DFT results

Within r²SCAN, a Zn atom (bonded to 5 O; 3.88 Å from the defect) at an O vacancy (charge +2; the missing O was bonded to 2 In, 1 Ga and 1 Zn; nearest metals Ga at 2.2 Å, In at 2.3 Å, In at 2.6 Å, Zn at 3.7 Å and Zn at 3.7 Å) in amorphous InGaZnO4 of low density (5.53 g/cm³) (remark: not checked against measurements; a learned potential made the glass; includes a lasting rearrangement of the glass; without the cell's charged background, about 0.2 eV higher per unit of positive charge; with the core hole its sign may differ) is found to have a Zn 1s binding energy shift without final-state effects, relative to the Zn average in the defect-free film of -0.27 eV and an initial-state Zn 1s core-level shift (CLS) from the same atom's binding energy in the pristine structure of 0.19 eV.

Within HSE06 on r²SCAN geometries, a Zn atom (bonded to 3 O; to 4 O without the defect; 1.92 Å from the defect) at an O vacancy (charge 0; the missing O was bonded to 4 Zn; nearest metals Zn at 1.6 Å, Zn at 1.7 Å, Zn at 1.7 Å, Zn at 1.9 Å and Zn at 3.7 Å) in gallium zinc oxide (amorphous, 1 Ga per 5 Zn) (remark: such values missed their lab check; a learned potential made the glass) is found to have an electric quadrupole interaction constant C_Q(⁶⁷Zn) of 20.7 MHz.